Calculated properties

thermal ALD of CoSi2 on Co/Si-terminated CoSi2(110) from Co(CO)3(NO), then SiH3CH3, doses: 10 Pa for 2 s then 100 Pa for 10 s, with 5 s purges
functional: a mean-field microkinetic model on RPBE//rev-vdW-DF2 (worse than guessing on published processes)
remark: this model missed its lab check; the model has no sink for the precursor's carbon, so any that stays limits growth; saturation is unsure, as dense layers rebuild the surface; no growth of CoSi2, with solid C favoured; that may be false, as this functional puts deposition too far uphill
net growth per cycle (GPC) of Co at 200 °C: 0.00 atoms/nm²
net growth per cycle (GPC) of Si at 200 °C: 0.00 atoms/nm²